With rVV10, we obtain for C8H6N2O2Te4 (space group P-1, no. 2) (biaxially strained by +1% in the (010) plane) an atomic volume of 15 Å³ per atom.